DFT results

CuK4RbSb2 (R-3m), neutral O at an interstitial site (O_i), 32-atom supercell, elemental reference states
functional: r2SCAN+rVV10
defect formation enthalpy ΔH_f: -2.41 eV

BrClCsKO8 (R3m)
functional: SevenNet-l3i5 (machine-learned potential)
formation energy from the elements: -0.53 eV atom⁻¹

GaMgNi2 (P4/mmm), (110)-oriented surface, 8.3 Å slab
functional: HISS+SOC
remark: doubtful
electronic DOS in a window of about ±0.2 eV centered on the Fermi energy: 0.301 states/eV per atom

GeSi2Sn2 (C2/m), Sb at the Ge position (Sb_Ge), substitution level 1/6
functional: PBEsol
remark: doubtful
electronic DOS in a window of about ±0.4 eV centered on the Fermi energy: 0.297 states/eV per atom

Sr3Cu2In4 (C2/m), (110) surface, 12.9 Å film
functional: r2SCAN
remark: doubtful: the cells may differ in a second way, such as a distortion that only some of them made, so their differences needn't come from the stated change
electronic DOS in a window of about ±0.2 eV centered on the Fermi energy: 0.690 states/eV per atom

B2Co2La (I4/mmm), neutral O at an interstitial site (O_i), 25-atom supercell, elemental reference states
functional: r2SCAN
defect formation enthalpy ΔH_f: -4.14 eV

Au2InSb (P4/mmm), Ge at the Sb position (Ge_Sb), substitution level 1/8
functional: r2SCAN
cell length a: 3.997 Å
cell length c: 5.702 Å
average nearest-neighbor distance at the 6-coordinate dopant site: 2.728 Å
change in cell volume per atom: -1.097 %

Al2GaPSb2 (Imm2)
functional: r2SCAN
hole effective mass m_h* harmonically averaged over directions: 0.195 m_0

Ti3Zr2C2N3 (C2/m), (100) surface, 17.9 Å film
functional: r2SCAN
electronic DOS in a window of about ±0.2 eV centered on the Fermi energy: 0.349 states/eV per atom

alpha-zirconium diiodide, 2D sheet, 1-layer-thick film
functional: rVV10
EA: 3.87 eV

Li4NbS8TaV2 (Imm2)
functional: r2SCAN
excess enthalpy over a mechanical mixture of P-6m2 Li2NbVS4 and P-6m2 Li2TaVS4: -0.754 meV/atom

AuCuF5 (C2/c), Li at the Cu position (Li_Cu), substitution level 1/4
functional: PBEsol+DMFT
remark: doubtful: the run may have ended in a false, metastable or unconverged electronic or spin state
highest long-lived on-site d-electron moment in the paramagnetic (PM) phase: 0.980 Bohr magnetons
largest equal-time local magnetic moment of any d shell: 0.995 Bohr magnetons

IrTa (Pmma), (100)-oriented surface, 13.7 Å slab
functional: BLYP
remark: doubtful: it includes the strain energy of another functional's geometry
E_surf: 1.79 J m⁻²

Ge2Sn (Imma), (001)-oriented surface, 12.0 Å thick hydrogen-passivated film
functional: PBEsol
electron work function: 4.16 eV

Pt8W (I4/mmm), (001)-oriented surface, 5.8 Å slab
functional: r2SCAN
calculated band gap E_g: 0.00 eV

Mo2Se7Ta2Te (Pm), neutral vacant Mo site (Va_Mo) (next to 5 Se and 1 Te), 24-atom supercell, elemental reference states
functional: rVV10
defect formation enthalpy ΔH_f: 2.68 eV

Pt5Ru3 (P4/mmm), (110)-oriented surface, 7.7 Å slab
functional: PET-OMat-S (machine-learned potential)
E_surf: 2.31 J m⁻²

Li2OsCl6 (R-3), sheet, 1 layer
functional: TM
electron work function: 6.12 eV

Ag3KTe2 (C2/m), (110)-oriented surface, 8.6 Å slab
functional: r2SCAN
VBM depth below vacuum: 4.19 eV

AgPtY (Cmcm), (010)-oriented surface, 19.0 Å slab
functional: rev-vdW-DF2
remark: doubtful: it includes the strain energy of another functional's geometry
E_surf: 1.70 J m⁻²

Ba2LaTaO6 (R-3), F substituting for O, 1 in 18
functional: r2SCAN+D3(BJ)-ATM
calculated largest eigenvalue gap in the neighborhood of the Fermi level: 4.265 eV
calculated energy gap between occupied and unoccupied states: 0.000 eV

VCoGe (Pnma), (100) surface, 8.9 Å film
functional: PBEsol
E_surf: 2.30 J m⁻²

YBiSe (P4/nmm), (100) surface, 6.3 Å film
functional: AM05
electron work function: 4.24 eV

GaIn5P4Sb2 (P3m1), neutral vacant In site (Va_In) (site 5 of 5), simulation box of 36 atoms
functional: r2SCAN+D3(BJ)
remark: doubtful
net spin magnetisation per cell: 0.334 Bohr magnetons
largest local magnetic moment (spin contribution): 0.113 Bohr magnetons

BiMg14Mn (P-6m2), neutral Mn on the Mg site (Mn_Mg) (next to 10 Mg and 2 Mn), simulation box of 32 atoms
functional: HSE03
remark: doubtful
net spin magnetisation per cell: 12.22 Bohr magnetons

Si5Sn3 (P-4m2), neutral Si on the Sn site (Si_Sn) (site 1 of 2), simulation box of 32 atoms
functional: HSEsol
calculated largest eigenvalue gap in the neighborhood of the Fermi level: 0.649 eV
calculated energy gap between occupied and unoccupied states: 0.649 eV

Rh3W (P63/mmc), Ru at the W position (Ru_W), substitution level 1/6
functional: PBEsol
electronic DOS in a window of about ±0.4 eV centered on the Fermi energy: 0.873 states/eV per atom

BrI3Na4 (Pm-3m), neutral vacant Br site (Va_Br), 32-atom supercell, elemental reference states
functional: vdW-DF
defect formation enthalpy ΔH_f: 4.87 eV

InAl3As3Sb (P3m1), (11-20) surface, 6.2 Å film
functional: PBEsol
VBM depth below vacuum: 5.18 eV

ScSn2Zr3 (P-4m2), neutral vacant Sn site (Va_Sn), simulation box of 24 atoms
functional: r2SCAN+SOC
electronic DOS in a window of about ±0.4 eV centered on the Fermi energy: 0.892 states/eV per atom

AgCuSb (P4/nmm), (100) surface, 12.5 Å film
functional: HSE06
electronic DOS in a window of about ±0.2 eV centered on the Fermi energy: 0.281 states/eV per atom

Fe6Ge4Sc (R-3m), Al at the Ge position (Al_Ge) (10-fold site), substitution level 1/16
functional: r2SCAN
remark: not the ground state
substitution energy: -0.03 eV